Simulation summary

O3≡Si• dangling bond near the SiO2/Si0.75Ge0.25(110) interface, with the Si0.75Ge0.25 pseudomorphically strained to Si, 4.3 Å into the amorphous SiO2 from interface 2, total charge 0, reaction: Si-H + HF → Si-F + H2 | RPBE (remark: one path at one site in one model; the products have a lower arrangement; not checked against measurements) | ΔE of the final state (reference: passivated site alone at q = 0 and free HF): -0.50 eV
near-interface Ge dangling bond backed by three Ge, HfO2 on Ge(001), 0.7 Å into the Ge from interface 2, the lower (001) face of Ge against HfO2, total charge 0, reaction: Ge-H + HF → Ge-F + H2 | r²SCAN+rVV10 (remark: one path at one site in one model; an end point may not be fully relaxed; not checked against measurements) | ΔE of the final state (reference: passivated site alone at q = 0 and free HF): -0.71 eV | reaction energy referenced to isolated reactants, with the products fully separated: -0.62 eV